Simulation summary

the conversion of SiH(OH)(CH₃)(SiH₃) and HF to SiF(OH)(CH₃)(SiH₃) and H₂ in an aqueous medium (pure water as a continuum only, non-dissociated solutes at 1 mol/L) was studied in ωB97M-V/C-PCM//B3LYP-D4 (remark: checked against only a few measurements), where its ΔG_rxn at 25 °C equals -126.5 kJ/mol.

Within HSE06 on r2SCAN+rVV10 geometries, an m-ZrO₂ (001) slab in vacuum (P21/c, 6 cation layers) (1 H₂O adsorbed on each surface per 27 Å² cell) (remark: this method missed its lab check; sensitive to the arrangement of H; the k-mesh can miss a band edge) is found to have a depth of the bulk valence band maximum below the average of the two surface vacuum levels of 7.80 eV.

Within RPBE on rescaled rev-vdW-DF2 geometries, Si in place of one Mo atom 1.7 Å below the Si-terminated hexagonal MoSi2(10-11) surface (Si does not stay on-site when relaxed) (remark: the same calculation in rev-vdW-DF2 missed its lab check on pure metals) is found to have a substitutional energy of Si at the Mo site (μ_Si and μ_Mo from the pure solids) of 2.05 eV and an energy change on moving the impurity to this site from an equivalent site 4.6 Å below the surface of -2.05 eV.

the reaction Rh(C2H4)2(Cp)* + H* → Rh(C2H4)2* + CpH* on Si-terminated MnP-type RhSi(011) (axes b < a < c) was studied in harmonic transition-state theory on r2SCAN+rVV10//rev-vdW-DF2 (remark: the same calculation in rev-vdW-DF2 missed its lab check on barriers; DFT didn't follow the whole path), where its base-10 logarithm of the per-site forward rate constant in s⁻¹ at 200 °C and unit coverages equals 3.3, its base-10 logarithm of the per-site forward rate constant in s⁻¹ at 300 °C and unit coverages equals 5.1, its base-10 logarithm of the per-site forward rate constant in s⁻¹ at 400 °C and unit coverages equals 6.5 and its 300 °C reverse rate constant per site at unit coverages, log10(k/s⁻¹) equals -13.2.

A surface Hf atom (bonded to 6 O, and to O of the adsorbate; 1.6 Å below the adsorbate-free surface's top heavy atom) beside intact adsorbed (3-aminopropyl)triethoxysilane on hydroxylated monoclinic HfO2(-111), with 2.3 terminal OH and 2.3 bridging OH per nm² (coverage 0.76 per nm²) was studied in HSE06 ΔSCF on r2SCAN+rVV10 geometries (remark: its lab check passed, but had no case like this; partly dissociated, with a bond stretched by over 18%; its calibration, in a metal, may not carry over; a bond of the surface opens; less sure for a transition metal in a compound), where its Hf 4f7/2 core ionization energy (relative to the vacuum level of the surface with no adsorbate, calibrated using one experimental peak) equals 21.17 eV.

Within ωB97X-D3(BJ), gaseous RuH(CH2CHCH2)2(SiHCl2) is found to have an electric dipole magnitude of 4.88 D.

AlN (wurtzite, anion-site occupancy: C 2.08%, O 2.08%) (Al₄₈CN₄₆O periodic cell, no epitaxial constraint, relaxed lattice, free of domain walls) was studied in DFT (PBEsol) (remark: not checked against measurements), where its C11 equals 375 GPa, its C12 equals 138 GPa, its C13 equals 104 GPa, its C33 equals 330 GPa and its C44 equals 110 GPa.

Within r2SCAN-D4/SMD//B3LYP-D4, H₃O⁺-promoted acid hydrolysis of the Si–O bond of the Si(OH)₃–OB(OH)₂ cluster in water (model of borosilicate glass) (plus 3 explicit H2O, etchant conc. 1 M, proceeding associatively) (remark: this method missed its lab check; probably too high, as the hydronium must stay beside the bond) is found to have a G(reactant complex) − G(separated reactants) at 25 °C of 24.6 kJ/mol, a first transition-state free energy with respect to infinitely separated reactants (silicon–oxygen bond formation and hydrogen transfer, 25 °C) of 76.7 kJ/mol, a Gibbs free energy change for forming the intermediate adduct from the separated reactants at 25 °C of 66.2 kJ/mol, a ΔG‡ of the second TS (Si–O scission with H transfer, 25 °C) measured from the separated reactants of 74.3 kJ/mol and a G(product complex) − G(separated reactants) at 25 °C of 29.0 kJ/mol.

the surface reaction Ru(PF₂)(PF₃)_ads → Ru(PF₂)_ads + PF₃_ads over Ru(0001) was studied in harmonic transition-state theory on RPBE//rev-vdW-DF2, where its 200 °C forward rate constant, log10(k/s⁻¹) equals 10.7, its 300 °C forward rate constant, log10(k/s⁻¹) equals 11.1, its 400 °C forward rate constant, log10(k/s⁻¹) equals 11.3 and its 300 °C reverse rate constant per site at unit coverages, log10(k/s⁻¹) equals 10.1.

Within DFT (r2SCAN), Ru diffusing by the vacancy mechanism in W in Im-3m (substitutional on the W site, paired with V_W) is found to have a net Bader charge of the Ru atom in the transition state of -0.80 e, a m_Ru at the TS of 0.0 Bohr magnetons, a relaxation volume ΔV_rel at the transition state of -6.9 Å3 and a shortest Ru–W separation in the transition-state geometry of 2.65 Å.

An O atom (bonded to 2 In and 2 Ga; 2.99 Å from the defect) at interstitial H (charge -1; as a hydroxyl; nearest metals In at 2.6 Å, In at 2.7 Å, Ga at 2.9 Å, Ga at 3.0 Å and Ga at 3.2 Å) in amorphous In-Ga oxide (In:Ga = 1:2) was studied in HSE06 on r2SCAN geometries (remark: such values missed their lab check; a learned potential made the glass; metals trap two of the electrons, and in HSE06 such forms are almost never as stable as charge +1; includes a lasting rearrangement of the glass), where its oxygen-17 quadrupolar coupling C_Q equals -1.12 MHz.

Within hybrid DFT (HSE06), hydrogen-occupied oxygen vacancy (one H) in a-In-Ga-Zn-O, metal atomic ratio In:Ga:Zn = 1:1:4 (averaged across sites, EF at the CBM, relative to half the O₂ and half the H₂ energies) (remark: a learned potential made the glass; not checked against measurements) is found to have an E^f (q = +1) of 3.16 eV.

An O atom (bonded to 2 In and 1 Ga; 1.80 Å from the defect) at interstitial H (charge +1; as a hydroxyl; nearest metals Zn at 2.5 Å, Zn at 2.6 Å, Ga at 2.7 Å, In at 2.7 Å and In at 2.9 Å) in amorphous In-Ga-Zn oxide (In:Ga:Zn = 2:2:1) was studied in LAK on r2SCAN geometries (remark: such values missed their lab check; a learned potential made the glass), where its oxygen-17 quadrupolar coupling C_Q equals -3.72 MHz.

Within DFT (r2SCAN), an O atom (neighbours Ga at 1.79 Å (which has 4 O), Ga at 1.88 Å (4 O), Ga at 1.91 Å (5 O)) in non-crystalline Ga-Zn oxide of metal composition Ga:Zn = 5:1 (pristine, quenched model 2) (remark: not checked against measurements; a learned potential made the glass) is found to have an O 1s BE shift (initial state only) vs. mean O BE of the defect-free film of 0.72 eV.

Within transition-state theory on r2SCAN+rVV10, the reaction O-[C3H9Si]* + MoO2Cl2 → O-MoOCl2(O[C3H9Si])* at a full inhibitor layer of (dimethylamino)trimethylsilane (bound by SiMe3(NMe2) + H* → SiC3H9* + C2H7N; 3.4 per nm²) on silicon (100)-(2×1) surface in which every dimer carries one OH group and one hydrogen atom (OH always on the same side of the row) (10 Pa gas pressure, 1.18 nm² cell) (remark: not checked against measurements; with estimated vibrations) is found to have an Ea(from adsorbed state, 400 °C) in the Arrhenius rate law of 2.27 eV, a log10 of the pre-exponential factor for the reaction from the adsorbed state in s⁻¹ at 400 °C of 11.8, a common logarithm of the forward reaction rate coefficient (per second, from the adsorbed state) at 400 °C of -5.2, a log10 of the backward rate constant (s⁻¹) at 400 °C of 1.2 and a log₁₀ of the forward reaction rate per surface site (s⁻¹) at 400 °C, back reaction ignored of -16.0.

Within dielectric-dependent range-separated hybrid r2SCAN, a vacancy of W in free-standing monolayer WSe2 (2H) under 2% biaxial compression is found to have an upper limit of the stable charge-state range of 1 e and a lowest thermodynamically stable charge state of -2 e.